Computed values

MgFePd₄Ga₂ (space group P4/mmm, #123) was studied in r2SCAN meta-GGA, where its states at the Fermi level per eV per atom of its element (Fe 3d) equals 1.01, its states at the Fermi level per eV per atom of its element (Pd 4d) equals 0.28, its states at the Fermi level per eV per atom of its element (Ga 4s) equals 0.062 and its states at the Fermi level per eV per atom of its element (Ga 4p) equals 0.49.
Within r2SCAN meta-GGA, Sc4MgCu2Au (space group R-3m) is found to have a reflectance (450 nm) of 41 %, a reflectance (550 nm) of 47 %, a reflectance (633 nm) of 48 % and a reflectance (650 nm) of 49 %.
Within r²SCAN + SOC, Sr₃SeF₃ (space group R3̄, #148) is found to have a valence spin splitting of 0.00 meV, a valence spin splitting coefficient α of 0.00 eV Å, a conduction spin splitting of 0.00 meV and a conduction spin splitting coefficient α of 0.00 eV Å.
La₂Rh₃ (space group Cmce, #64) was studied in r2SCAN meta-GGA, where its reflectance (450 nm) equals 55 %, its reflectance (550 nm) equals 56 %, its reflectance (633 nm) equals 57 % and its reflectance (650 nm) equals 57 %.
Within r2SCAN meta-GGA, Li2CuP (space group P63/mmc) is found to have an elastic constant (C11) of 180 GPa, an elastic constant (C12) of 47.8 GPa, an elastic constant (C13) of 15.6 GPa, an elastic constant (C33) of 98.1 GPa and an elastic constant (C44) of 34.8 GPa.
Within r2SCAN meta-GGA, Cu₂O(PO₄) (space group Pnnm, #58) is found to have a distance to the next valence band of its spin of 0.00 eV.
Within r2SCAN meta-GGA, CaLa₂Rh₄As₃ (space group P4̄m2, #115) is found to have an elastic constant (C11) of 183 GPa, an elastic constant (C12) of 86.6 GPa, an elastic constant (C13) of 74.4 GPa, an elastic constant (C33) of 140 GPa, an elastic constant (C44) of 22.5 GPa and an elastic constant (C66) of 78.2 GPa.
Sc₅Ni₂ (space group C2/c, #15) was studied in r2SCAN meta-GGA, where its plasma frequency equals 1.76 eV, its rms Fermi velocity equals 1.39 ×10⁵ m/s, its resistivity times mean free path equals 24.1 ×10⁻¹⁶ Ω m², its lowest plasma frequency equals 1.48 eV, its highest plasma frequency equals 1.96 eV and its resistivity times mean free path along best axis equals 20.5 ×10⁻¹⁶ Ω m².
FrNaFe2Cl8 (space group C2/m) was studied in r²SCAN+U+rVV10, where its electron mass (at 15° from the normal to the bc plane) equals 49 m_e.
Within r2SCAN meta-GGA, Nb4AgGaC2 (space group P-6m2) is found to have a nearest neighbours (Nb–C) of 2.16 Å, a nearest neighbours (Nb–Ga) of 2.83 Å and a nearest neighbours (Nb–Ag) of 2.98 Å.
RbAu₃S₂ (space group P3̄m1, #164) was studied in r²SCAN+rVV10, where its hole mass (in the ab plane) equals 0.39 m_e and its hole mass (along c) equals 1.2 m_e.
Y₆MgPd₂ (space group Immm, #71) was studied in r2SCAN meta-GGA, where its magnetisation equals 0.014 T and its spin polarisation at Fermi level equals -14 %.